HSE06 ΔSCF on r2SCAN+rVV10 geometries predicts that a surface Zr atom (bonded to 7 O; 2.7 Å below the surface's top heavy atom; one of 9 alike) of hydroxylated monoclinic (-111) ZrO2 with surface densities of 2.3 × 10¹⁴ cm⁻² terminal OH, 2.3 × 10¹⁴ cm⁻² bridging OH and 2.3 × 10¹⁴ cm⁻² H2O (remark: its lab check passed, but had no case like this; less sure for a transition metal in a compound) has a binding energy offset of the zirconium 3d5/2 photoemission peak from the substrate's own peak of 0.15 eV.